Calculated properties

When Ga4 Mn1 Re3 Si4 [I4mm] (+3% strain along the [110] axis, no transverse cell relaxation) is calculated with revPBE0, the calculated band gap is 1.65 eV.